First-principles data

otherwise hydrogen-covered silicon (001)-(2×1) surface with SB steps in the rebonded configuration, reaction Sb(CH3)3(g) → Sb(CH3)2* + CH3* (dissociative adsorption) at two neighbouring rebonded atoms at a step's foot (bare Si and bare Si), 4.73 nm² cell / transition-state theory on RPBE//r2SCAN+rVV10 (remark: r2SCAN+rVV10 missed its lab check on barriers) / log10(rate/s⁻¹) per free site from the gas at 1 Torr, 400 °C -4.1 / log10(rate/s⁻¹) per free site from the gas at 1 Torr, 600 °C -2.9 / log10(rate/s⁻¹) per free site from the gas at 1 Torr, 800 °C -2.1 / log10(rate/s⁻¹) per free site from the gas at 1 Torr, 1000 °C -1.6 / log₁₀ of the first-order rate constant for reaction from the adsorbed state, in s⁻¹, at 400 °C 2.6 / log₁₀ of the first-order rate constant for reaction from the adsorbed state, in s⁻¹, at 600 °C 4.9
α-quartz SiO2(10-10) with 7.6 vicinal silanols per nm², etch step (*O)3Si(OH) + HF(g) → (*O)3SiF + H2O(g) (HF replacing OH, with a neighbouring group of the surface as the proton's relay), 1.31 nm² cell / transition-state theory on HSE06-D3(BJ)//r2SCAN+rVV10 with a ωB97M-V cluster correction (remark: r2SCAN+rVV10 missed its lab check on barriers; a higher saddle may lie on the way) / log10(r/s⁻¹) for barrier crossing per vacant site from the gas at 1 Torr and 25 °C -16.0 / log10(r/s⁻¹) for barrier crossing per vacant site from the gas at 1 Torr and 250 °C -8.2 / log10(r/s⁻¹) for barrier crossing per vacant site from the gas at 1 Torr and 600 °C -4.1 / base-10 logarithm of the first-order rate constant in s⁻¹ for reaction of the adsorbed reactant at 25 °C -15.7 / base-10 logarithm of the first-order rate constant in s⁻¹ for reaction of the adsorbed reactant at 250 °C -3.7 / base-10 logarithm of the first-order rate constant in s⁻¹ for reaction of the adsorbed reactant at 600 °C 2.7